Crystal	Space group	System	Method	Result	experimental value
FeCo6	R-3m	(11-20) surface, 3.7 Å film	PBEsol	surface energy 2.9 J/m²	-
chalcopyrite AgGaS2	I-42d	-	LDA	formation energy -0.6 eV per atom	formation enthalpy -302.8 kJ/mol (298 K, EMF)